Calculated properties

Calculations on the formation of [Co(C6H5N3)(H2O)5]²⁺ from [Co(H2O)6]²⁺ and C6H5N3 in aqueous solution with release of H2O (ligand, in any protonation state: benzotriazole) with LC-ωPBE-D3(BJ)/SMD//B3LYP-D4 with no outer waters (remark: the same calculation in ωB97M-V/SMD missed its lab check; the method's mean absolute error on like measurements is 8.8 log units) yield a base-10 logarithm of the binding constant K at 25 °C of 1.7.

Calculations on the aqueous equilibrium [GaCl5]²⁻ + Cl⁻ ⇌ [GaCl6]³⁻ with r2SCAN-D4/SMD//B3LYP-D4 with 12 explicit outer waters (remark: the same calculation in ωB97M-V/SMD missed its lab check; the method's mean absolute error on like measurements is 1.9 log units; a species often fell apart among outer waters) yield a base-10 logarithm of the binding constant K at 25 °C of -9.6.

Calculations on the reaction [Co(H2O)6]³⁺ + C3H4N2 ⇌ [Co(C3H4N2)(H2O)5]³⁺ + H2O in aqueous solution (ligand, in any protonation state: pyrazole) with r2SCAN-D4/SMD//B3LYP-D4 with no outer waters (remark: the same calculation in ωB97M-V/SMD missed its lab check; the method's mean absolute error on like measurements is 8.8 log units) yield a base-10 logarithm of the binding constant K at 25 °C of 7.2.

With r2SCAN-D4/SMD//B3LYP-D4 with 12 explicit outer waters, we obtain for the complexation equilibrium [Cu(H2O)6]²⁺ + C2F3O2⁻ ⇌ [Cu(C2F3O2)(H2O)5]⁺ + H2O in water (ligand, in any protonation state: trifluoroacetate) (remark: the same calculation in ωB97M-V/SMD missed its lab check; the method's mean absolute error on like measurements is 1.9 log units) a base-10 logarithm of the binding constant K at 25 °C of 3.2.

With LC-ωPBE-D3(BJ)/SMD//B3LYP-D4 with no outer waters, we obtain for the aqueous equilibrium [Ni(H2O)6]²⁺ + C6H12NO4⁻ ⇌ [Ni(C6H12NO4)(H2O)2]⁺ + 4 H2O (ligand, in any protonation state: bicinate) (remark: the same calculation in ωB97M-V/SMD missed its lab check; the method's mean absolute error on like measurements is 8.8 log units) a base-10 logarithm of the binding constant K at 25 °C of 21.3.

With ωB97M-V/SMD//B3LYP-D4 with no outer waters, we obtain for the aqueous equilibrium [Sn(NH3)4]²⁺ + NH3 ⇌ [Sn(NH3)5]²⁺ (remark: this method missed its lab check; the method's mean absolute error on like measurements is 8.1 log units) a base-10 logarithm of the binding constant K at 25 °C of -2.4 and a standard Gibbs free energy of reaction at 25 °C of 13.7 kJ mol⁻¹.

With ωB97M-V/SMD//B3LYP-D4 with no outer waters, we obtain for the reaction [Ru(H2O)6]³⁺ + C8H4O4²⁻ ⇌ [Ru(C8H5O4)(OH)(H2O)4]⁺ + H2O in aqueous solution (ligand, in any protonation state: phthalate) (remark: this method missed its lab check; the method's mean absolute error on like measurements is 8.1 log units) a base-10 logarithm of the binding constant K at 25 °C of 24.6 and a standard Gibbs free energy of reaction at 25 °C of -140.3 kJ mol⁻¹.

With r2SCAN-D4/SMD//B3LYP-D4 with 12 explicit outer waters, we obtain for the aqueous-phase ligand exchange [Mn(H2O)6]²⁺ + HPO4²⁻ → [Mn(HPO4)(H2O)5] + H2O (ligand, in any protonation state: phosphate) (remark: the same calculation in ωB97M-V/SMD missed its lab check; the method's mean absolute error on like measurements is 1.9 log units) a base-10 logarithm of the binding constant K at 25 °C of 3.7.

Calculations on the aqueous-phase conversion of [In(H2O)6]³⁺ to [In(C2H2O2S)(H2O)4]⁺ by uptake of C2H2O2S²⁻ and loss of 2 H2O (ligand, in any protonation state: thioglycolate) with PBE0-D3(BJ)/SMD//B3LYP-D4 with no outer waters (remark: the same calculation in ωB97M-V/SMD missed its lab check; the method's mean absolute error on like measurements is 8.8 log units) yield a base-10 logarithm of the binding constant K at 25 °C of 38.3.

Calculations on the aqueous equilibrium [FeCl4]⁻ + Cl⁻ + H2O ⇌ [FeCl5(H2O)]²⁻ with PBE0-D3(BJ)/SMD//B3LYP-D4 with no outer waters (remark: the same calculation in ωB97M-V/SMD missed its lab check; the method's mean absolute error on like measurements is 8.8 log units) yield a base-10 logarithm of the binding constant K at 25 °C of -7.1.

Calculations on the reaction [Zn(H2O)6]²⁺ + C7H5N2⁻ ⇌ [Zn(C7H6N2)(OH)(H2O)2]⁺ + 3 H2O in aqueous solution (ligand, in any protonation state: benzimidazole) with DLPNO-CCSD(T)/CBS//B3LYP-D4 plus ωB97M-V/SMD solvation with no outer waters (remark: the same calculation in ωB97M-V/SMD missed its lab check; the method's mean absolute error on like measurements is 9.5 log units) yield a base-10 logarithm of the binding constant K at 25 °C of 13.9.

Calculations on the aqueous equilibrium [Cu(C2O4)(H2O)]⁻ + C2O4²⁻ ⇌ [Cu(C2O4)2]³⁻ + H2O (ligand, in any protonation state: oxalate) with r2SCAN-D4/SMD//B3LYP-D4 with 12 explicit outer waters (remark: the same calculation in ωB97M-V/SMD missed its lab check; the method's mean absolute error on like measurements is 1.9 log units) yield a base-10 logarithm of the binding constant K at 25 °C of 0.0.

Calculations on the formation of [BiCl3(H2O)3] from [BiCl2(H2O)6]⁺ and Cl⁻ in aqueous solution with release of 3 H2O with r2SCAN-D4/SMD//B3LYP-D4 with 12 explicit outer waters (remark: the same calculation in ωB97M-V/SMD missed its lab check; the method's mean absolute error on like measurements is 1.9 log units) yield a base-10 logarithm of the binding constant K at 25 °C of 1.9.

With DLPNO-CCSD(T)/CBS//B3LYP-D4 plus ωB97M-V/SMD solvation with no outer waters, we obtain for the aqueous equilibrium [BiCl3(H2O)3] + Cl⁻ ⇌ [BiCl4(H2O)2]⁻ + H2O (remark: the same calculation in ωB97M-V/SMD missed its lab check; the method's mean absolute error on like measurements is 9.5 log units) a base-10 logarithm of the binding constant K at 25 °C of 8.0.

Calculations on the complexation equilibrium [Zn(H2O)6]²⁺ + C2H2N3⁻ ⇌ [Zn(C2H2N3)(H2O)5]⁺ + H2O in water (ligand, in any protonation state: 1,2,4-triazole) with r2SCAN-D4/SMD//B3LYP-D4 with no outer waters (remark: the same calculation in ωB97M-V/SMD missed its lab check; the method's mean absolute error on like measurements is 8.8 log units) yield a base-10 logarithm of the binding constant K at 25 °C of 9.1.

Calculations on the reaction [Ni(C3H2O4)(H2O)4] + C3H2O4²⁻ ⇌ [Ni(C3H2O4)2(H2O)2]²⁻ + 2 H2O in aqueous solution (ligand, in any protonation state: malonate) with PBE0-D3(BJ)/SMD//B3LYP-D4 with no outer waters (remark: the same calculation in ωB97M-V/SMD missed its lab check; the method's mean absolute error on like measurements is 8.8 log units) yield a base-10 logarithm of the binding constant K at 25 °C of 9.6.

With r2SCAN-D4/SMD//B3LYP-D4 with no outer waters, we obtain for the aqueous equilibrium [Fe(H2O)6]³⁺ + C6H5O7³⁻ ⇌ [Fe(C6H5O7)(H2O)3] + 3 H2O (ligand, in any protonation state: citrate) (remark: the same calculation in ωB97M-V/SMD missed its lab check; the method's mean absolute error on like measurements is 8.8 log units) a base-10 logarithm of the binding constant K at 25 °C of 42.7.

Calculations on the reaction [Ru(H2O)6]³⁺ + CH4N2O ⇌ [Ru(CH4N2O)(H2O)5]³⁺ + H2O in aqueous solution (ligand, in any protonation state: urea) with r2SCAN-D4/SMD//B3LYP-D4 with no outer waters (remark: the same calculation in ωB97M-V/SMD missed its lab check; the method's mean absolute error on like measurements is 8.8 log units) yield a base-10 logarithm of the binding constant K at 25 °C of 4.6.

Calculations on the aqueous equilibrium [Au(H2O)2]⁺ + SO3²⁻ ⇌ [Au(SO3)(H2O)]⁻ + H2O (ligand, in any protonation state: sulfite) with r2SCAN-D4/SMD//B3LYP-D4 with no outer waters (remark: the same calculation in ωB97M-V/SMD missed its lab check; the method's mean absolute error on like measurements is 8.8 log units) yield a base-10 logarithm of the binding constant K at 25 °C of 34.7.

Calculations on the aqueous equilibrium [Mn(H2O)6]²⁺ + C2O4²⁻ ⇌ [Mn(C2O4)(H2O)4] + 2 H2O (ligand, in any protonation state: oxalate) with ωB97M-V/SMD//B3LYP-D4 with no outer waters (remark: this method missed its lab check; the method's mean absolute error on like measurements is 8.1 log units) yield a base-10 logarithm of the binding constant K at 25 °C of 13.2 and a standard Gibbs free energy of reaction at 25 °C of -75.2 kJ mol⁻¹.

Calculations on the aqueous-phase conversion of [Ru(H2O)6]³⁺ to [Ru(C4H4O5)(H2O)4]⁺ by uptake of C4H4O5²⁻ and loss of 2 H2O (ligand, in any protonation state: L-malate) with r2SCAN-D4/SMD//B3LYP-D4 with 12 explicit outer waters (remark: the same calculation in ωB97M-V/SMD missed its lab check; the method's mean absolute error on like measurements is 1.9 log units) yield a base-10 logarithm of the binding constant K at 25 °C of 14.0.

With ωB97M-V/SMD//B3LYP-D4 with no outer waters, we obtain for C6H5O⁻ binding to [In(H2O)6]³⁺ in water (giving [In(C6H5O)(H2O)5]²⁺ + H2O) (ligand, in any protonation state: phenolate) (remark: this method missed its lab check; the method's mean absolute error on like measurements is 8.1 log units) a base-10 logarithm of the binding constant K at 25 °C of 15.3 and a standard Gibbs free energy of reaction at 25 °C of -87.2 kJ mol⁻¹.

Calculations on the complexation equilibrium [Y(HO2)(H2O)6]²⁺ + HO2⁻ ⇌ [Y(HO2)2(H2O)5]⁺ + H2O in water (ligand, in any protonation state: peroxide) with DLPNO-CCSD(T)/CBS//B3LYP-D4 plus ωB97M-V/SMD solvation with no outer waters (remark: the same calculation in ωB97M-V/SMD missed its lab check; the method's mean absolute error on like measurements is 9.5 log units) yield a base-10 logarithm of the binding constant K at 25 °C of 10.8.

With r2SCAN-D4/SMD//B3LYP-D4 with no outer waters, we obtain for the aqueous equilibrium [Zn(H2O)6]²⁺ + C2H3N3 ⇌ [Zn(C2H3N3)(H2O)5]²⁺ + H2O (ligand, in any protonation state: 1,2,4-triazole) (remark: the same calculation in ωB97M-V/SMD missed its lab check; the method's mean absolute error on like measurements is 8.8 log units) a base-10 logarithm of the binding constant K at 25 °C of 1.1.